DFT results

compound	system	functional	remark	net s spin on the atom (in its PAW sphere) [electrons]	net p spin on the atom (in its PAW sphere) [electrons]	net d spin on the atom (in its PAW sphere) [electrons]
amorphous In-Ga-Zn oxide (In:Ga:Zn = 2:3:1)	In atom (neighbours O at 2.08, 2.08, 2.11, 2.12 and 2.25 Å; nearest metal Ga at 3.17 Å; 4.44 Å from the defect) at an O vacancy with one H 3.4 Å away (charge 0; as H on metal; the missing O was bonded to 2 In and 2 Ga; the metals nearest to the vacant site are In at 2.2 Å, In at 2.3 Å, Zn at 2.4 Å, In at 2.7 Å and Ga at 3.2 Å)	HSE06 on r2SCAN geometries	a learned potential made the glass; this form is never the stable one in HSE06	0.004	0.002	0.001
low-density amorphous InGaZnO4 (5.24 g/cm³)	In atom (neighbours O at 2.07, 2.11, 2.12, 2.15 and 2.17 Å; nearest metal In at 3.24 Å; 4.57 Å from the defect) at an O vacancy holding one H (charge 0; as H on metal; the missing O was bonded to 2 In, 1 Ga and 1 Zn; nearest metals Zn at 1.7 Å, Ga at 1.9 Å, In at 2.3 Å, In at 2.6 Å and In at 3.9 Å)	HSE06 on r2SCAN geometries	a learned potential made the glass; this form is never the stable one in HSE06	0.003	0.001	0.001